DFT results

Formula	Space group	System	Functional	Absorption coefficient at 320 nm on HSE06's bands [per μm]	Electronic permittivity by independent particles on HSE06's bands	Abbe number on HSE06's bands	measured
corundum-type In2O3	R-3c	wavelength: 320	HSE06 with independent particles	7.70	3.85	22.2	In2O3 (Ia-3): electronic permittivity = 4.5